Computed values

HfTi3C2Sb2 [P3m1]; r2SCAN meta-GGA; reflectivity (450 nm) 40 %; reflectivity (550 nm) 52 %; reflectivity (633 nm) 58 %; reflectivity (650 nm) 57 %
MnCo5Ga4 [P4/mmm]; r2SCAN meta-GGA; reflectivity (450 nm) 44 %; reflectivity (550 nm) 46 %; reflectivity (633 nm) 47 %; reflectivity (650 nm) 48 %
Co2 Fe2 Y1 [No. 139]; r2SCAN meta-GGA; reflectivity (450 nm) 52 %; reflectivity (550 nm) 58 %; reflectivity (633 nm) 57 %; reflectivity (650 nm) 57 %
ZrRu6Al5 [Immm]; r2SCAN meta-GGA; reflectivity (450 nm) 39 %; reflectivity (550 nm) 35 %; reflectivity (633 nm) 39 %; reflectivity (650 nm) 41 %